According to r2SCAN+D3(BJ)-ATM, the V_In^0 defect (site 1 of 2) in In2Ga3Al3Sb8 (indium gallium aluminum antimonide) (P1) (32-atom supercell, elemental reference states) (remark: doubtful) has a defect formation enthalpy ΔH_f of 2.5 eV.
At the HSE level, the half-Heusler VRuSb(110) surface (6.3 Å thick) shows an ionization potential (IP) of 4.4 eV.